DFT results

When a Pt dopant on a Rh site (Pt_Rh) (next to 12 Ir) in Ir7 Rh3 [P-1, no. 2] (1 in 9) is calculated with HSE, the electronic DOS in a window of about ±0.4 eV centered on the Fermi energy is 0.784 states/eV per atom. We ran HSE on V3Cr2 [I4/mmm] and found that its electronic DOS in a window of about ±0.4 eV centered on the Fermi energy is 0.948 states/eV per atom. When Ti2AgAu3 [Imma] is calculated with r²SCAN, the electronic DOS in a window of about ±0.4 eV centered on the Fermi energy is 0.460 states/eV per atom. When Rh3 W1 [P63/mmc, no. 194] is calculated with DFT-LDA, the electronic DOS in a window of about ±0.4 eV centered on the Fermi energy is 0.717 states/eV per atom.